## excess Y atom in non-crystalline TiSi, optimized from starting points in the largest free-volume pockets, avg. over sites
PBEsol on r2SCAN geometries results
remark: not checked against measurements; a learned potential made the glass
solution energy referenced to bulk Y: 0.09 eV

## anatase TiO2 (I41/amd), Pt migration by the interstitial mechanism, path: the lowest for long-range travel, charge +2
r²SCAN results
remark: not checked against measurements
Em: 1.70 eV
pressure derivative of the migration barrier, dE_m/dP: 4.3 Å³
∂Em/∂ε_biax in the (001) plane, tensile strain positive: -1 meV/%
(∂Em/∂ε)_min over orientations, uniaxial stress along [100], tension positive: -71 meV/%
maximum strain derivative of the migration barrier over orientations, uniaxial stress along [100] (tensile strain positive): 70 meV/%

## SiO2(101) (α-cristobalite, 4.9 single silanols/nm²), band of the C-H stretch of CH bonded to two C and O (one mode per cell) at the reacting site after the step O-SiMe3* + AlMe2(OiPr) → O-AlMe(OiPr)* + SiMe4 (earlier: SiMe3(NMe2) binds at O-H and loses NMe2 as HNMe2), computational cell 1.6 nm² in area
rev-vdW-DF2 results
remark: the product may have lower forms
average bond length for the stretching mode: 1.111 angstrom

## bare MgO(100), ordered monolayer of the phosphonic acid C6H7O3P (R-PO(OH)2 → RPO3H* + H*, R = phenyl, H* on a surface anion), 4.55 molecules per nm², 2 per cell
BEEF-vdW on rev-vdW-DF2 geometries results
remark: this kind of calculation missed its lab check; such changes were mostly too negative; protons moved, so the layer isn't quite the equation's product; the molecules pull a cation off the surface, and may etch it
ΔΦ (vacuum level shift, no band bending): -0.73 eV

## initially unpassivated tungsten (110) surface with bromine adsorbed to an areal density of 7.1 atoms/nm², removal of one surface atom as WBr4(g), periodic surface cell, 0.85 nm² in area
rev-vdW-DF2//r2SCAN+rVV10 results
remark: not checked against measurements; an upper bound
lowest-energy removal cost among the sites examined, any ligands taken off the surface: 9.39 eV

## an extra Be atom in amorphous Ni60Nb40, relaxed from the largest voids, mean over sites
PBEsol on r2SCAN geometries results
remark: not checked against measurements; a learned potential made the glass; other atoms move most in some hops
E_sol at the TS of the minimum-barrier hop (vs. bulk Be): 0.79 eV

## (10-10) face of beta-Si3N4, initially unpassivated, after 3.0 N per square nanometer are each substituted with 3 Br, periodic surface cell, 1.32 nm² in area
r2SCAN+rVV10 results
remark: a rebuilt layer, which a real surface needn't reach; this coverage is unstable against its neighbours, or a lower structure was missed
energy of the highest occupied electronic state in the slab's upper half, with the vacuum level at zero: -6.70 eV
E_LUMO − E_vac for the upper half of the slab: -2.42 eV

## gaseous AlHBr2, name: dibromohydridoaluminium
G0W0@ωB97X-D3(BJ)//ωB97X-D3(BJ) results
remark: not checked against measurements
binding energy of the occupied level numbered 2 from the HOMO, degenerate sets counted once: 11.3 eV
binding energy of the occupied level numbered 3 from the HOMO, degenerate sets counted once: 11.8 eV
binding energy of the occupied level numbered 4 from the HOMO, degenerate sets counted once: 12.7 eV
binding energy of the occupied level numbered 5 from the HOMO, degenerate sets counted once: 12.7 eV
binding energy of the occupied level numbered 6 from the HOMO, degenerate sets counted once: 15.2 eV
binding energy of the occupied level numbered 7 from the HOMO, degenerate sets counted once: 24.3 eV

## bare NiSi (010) substrate (Pnma axes, b < a, c), C atom (bonded to 3 H and N; one of 8 alike) of intact adsorbed Zr(NMe2)4, coverage = 0.44/nm2
RPBE ΔSCF on r2SCAN+rVV10 geometries results
remark: not checked against measurements; the thin slab distorts; the surface is metastable, as it has a lower form; partly dissociated, with a bond stretched by over 18%; a charge-transfer final state, so the main line may lie higher
core-level C 1s binding-energy shift (relative to C bonded to 3 H and N in gaseous Zr(NMe2)4, a mean over 8 such atoms, after adding the adsorbate-free surface's work function): -0.34 eV

## Hf0.5Zr0.5O2, polar orthorhombic phase (Pca21), (101) film, εxx = εyy = +2%, single SQS cell (Hf16Zr16O64), lowest unconstrained switching pathway found, 32 f.u. switched
LDA results
remark: not checked against measurements; its saddle is one of uniform reversal
activation barrier for ferroelectric switching: 38.1 meV per formula unit

## AlN(10-10) passivated with one OH group per top-layer Al and one H atom per top-layer N, reaction O-H* + AlMe3 → O-AlMe2* + CH4 (first ligand exchange), simulation box cross-sectional area: 0.93 nm2
r2SCAN+rVV10 results
post-reaction HOMO level of the slab relative to E_vac (any gaseous by-product removed): -6.05 eV
lowest unoccupied eigenvalue of the final-state slab (E_vac = 0, any gas-phase product removed): -2.35 eV
shift in the cell's dipole toward the vacuum after the step and purge of any gaseous product, referenced to the pre-step surface: -0.26 e Å

## extra Sb atom in phosphosilicate glass with one P to eight Si, εF = Eg/2, referenced to the VBM
PBEsol on r2SCAN geometries results
remark: not checked against measurements; the glass is a bond-switching model
thermodynamically stable charge state: 1 e